{"formula": "a-In-Ga-O (cation ratio In:Ga = 1:5)", "case": "O atom (bonded to 1 In and 2 Ga; 2.89 Å from the defect) at an O vacancy holding one H (charge -1; as H on metal; the missing O was bonded to 3 Ga; nearest metals Ga at 1.8 Å, Ga at 1.9 Å, Ga at 2.2 Å, Ga at 3.3 Å and Ga at 3.9 Å)", "xc": "r2SCAN meta-GGA", "remark": "such values missed their lab check; a learned potential made the glass; metals trap two of the electrons, and in HSE06 such forms are almost never as stable as charge +1", "C_Q(¹⁷O) [MHz]": 5.01, "EFG asymmetry parameter η": 0.38}
{"formula": "breaking of the Si-N bond of the SiN_x model cluster Si(OH)F₂-NHSiH₃ by the HF/H₃O⁺ pair in water", "case": "microsolvated by 3 additional H2O, c(preassociated etchant) = 1 mol/L, associative path", "xc": "LC-ωPBE-D3(BJ)/SMD//B3LYP-D4", "remark": "this method missed its lab check", "reactant-complex free energy at 25 °C, referenced to the free reactants [kJ/mol]": 29.0, "Gibbs free energy of the first transition state (Si-F bond formation and 2 H transfers) relative to the separated reactants at 25 °C [kJ/mol]": 52.8, "ΔG(INT1, adduct) at 25 °C relative to separated reactants [kJ/mol]": 23.5, "ΔG(IM2) relative to isolated reactants (adduct, T = 25 °C) [kJ/mol]": -17.8, "ΔG of the product complex vs. separated reactants (25 °C) [kJ/mol]": -48.1}
{"formula": "non-crystalline InGaZnO₄", "case": "Zn atom (with a share of the trapped electrons; neighbours O at 1.94 and 2.13 Å; H at 1.86 Å; nearest metal Ga at 2.46 Å; 1.75 Å from the defect) at an O vacancy holding one H (charge -1; as H on metal; the missing O was bonded to 1 In, 2 Ga and 1 Zn; nearest metals Zn at 1.8 Å, Ga at 2.2 Å, Ga at 2.4 Å, In at 2.5 Å and Ga at 2.9 Å)", "xc": "r2SCAN meta-GGA", "remark": "not checked against measurements; a learned potential made the glass; it may ionize in a larger cell; metals trap two of the electrons, and in HSE06 such forms are almost never as stable as charge +1; includes a lasting rearrangement of the glass; without the cell's charged background, about 0.2 eV higher per unit of positive charge; with the core hole its sign may differ", "initial-state chemical shift of the Zn 1s binding energy from its mean in the defect-free film [eV]": 1.29, "initial-state ΔBE(Zn 1s) vs. the same atom without the defect [eV]": 1.32}
{"formula": "dissociation of adsorbed Rh(CH₂CHCH₂)₃ into adsorbed Rh(CH₂CHCH₂)₂(CH₂CHCH) and H on H-precovered Rh(111) (5.1 H atoms per nm²)", "case": "A = 1.57 nm²", "xc": "harmonic transition-state theory on RPBE//rev-vdW-DF2", "remark": "may be too fast, as any rise to the separated fragments isn't counted; the reactant is unbound in this method, so this means little", "lg(k_fwd/s⁻¹) at 200 °C": 5.5, "lg(k_fwd/s⁻¹) at 300 °C": 6.7, "lg(k_fwd/s⁻¹) at 400 °C": 7.6}
{"formula": "a-Ga-Zn-O (cation ratio Ga:Zn = 1:5)", "case": "O atom (bonded to 4 Zn; 3.06 Å from the defect) at interstitial H (charge -1; as a hydroxyl; nearest metals Zn at 2.2 Å, Ga at 2.3 Å, Zn at 2.5 Å, Zn at 2.6 Å and Zn at 2.7 Å)", "xc": "LAK on r²SCAN geometries", "remark": "such values missed their lab check; a learned potential made the glass; metals trap two of the electrons, and in HSE06 such forms are almost never as stable as charge +1; includes a lasting rearrangement of the glass; the sign means little, as η is near 1", "C_Q(¹⁷O) [MHz]": 1.54}
{"formula": "low-cristobalite SiO₂(101) (single-silanol coverage: 4.9 nm⁻²)", "case": "band of the Si-O stretch of O bonded to Ru and Si (mixed with the motion of the slab's own bonds; one mode per cell) at the reacting site after the step O-H* + RuCp2 → O-Ru(C5H5)* + CpH, simulation cell of 1.6 nm²", "xc": "DFT (PBEsol)", "remark": "such values missed their lab check in r2SCAN+rVV10; the product may have lower forms", "ν̃_harm [1/cm]": 989}
{"formula": "gas-phase protolysis Rh(C2H4)2Cp + HCl → Rh(C2H4)2Cl + CpH", "xc": "ωB97M-V//ωB97X-D3(BJ)", "remark": "this method missed its lab check on activation energies; a lower saddle may exist", "Δ‡H at 298 K (singlet PES, referenced to separated reactants) [kJ/mol]": 101.8}
{"formula": "the reaction NH2NH* → NHNH* + H* on N/Ti-terminated TiN(100)", "xc": "rev-vdW-DF2", "nitrogen-hydrogen distance in the activated complex (bond being broken) [angstrom]": 1.39, "TS imaginary mode frequency with a frozen slab (absolute value) [1/cm]": 1189, "net adsorbate charge at the transition state from Bader analysis [e]": -0.49, "zero-point vibrational energy correction to the forward reaction barrier [eV]": -0.15}
{"formula": "gaseous MnBr(CO)⁻", "case": "anion of: bromo(carbonyl)manganese", "xc": "ωB97M-V//ωB97X-D3(BJ)", "remark": "spin-contaminated; the ion may have a lower form", "lowest-energy spin multiplicity": 4}
{"formula": "amorphous In-Ga oxide (In:Ga = 3:1)", "case": "O atom (bonded to 3 In and 1 Ga at 1.97 to 2.30 Å), defect-free, quenched sample 2", "xc": "LAK on r²SCAN geometries", "remark": "such values missed their lab check; a learned potential made the glass", "C_Q(¹⁷O) [MHz]": 2.26}
{"formula": "NH₂ adsorbed on F-precovered Mo(110) with 7.1 F atoms per nm²", "case": "A = 1.12 nm²", "xc": "rev-vdW-DF2", "net QTAIM charge on the adsorbate [e]": -0.37, "work-function difference between the surface with and without the adsorbate [eV]": -0.38, "largest harmonic frequency of the adsorbed species [1/cm]": 3414}
{"formula": "the reaction Ru(tmm)(CO)3(g) + 1/2 Si2H6(g) → RuSi(s) + 2 C2H4(g) + 3 CO(g) + 1/2 H2(g)", "case": "tmm: trimethylenemethane", "xc": "r²SCAN+rVV10//rev-vdW-DF2", "remark": "this method missed its lab check, putting depositions too far uphill", "E_elec(products) − E_elec(reactants) [eV]": 1.34, "reaction free energy at 200 °C with each gas at 1 bar [eV]": -1.54, "reaction free energy at 300 °C with each gas at 1 bar [eV]": -2.11, "reaction free energy at 400 °C with each gas at 1 bar [eV]": -2.68}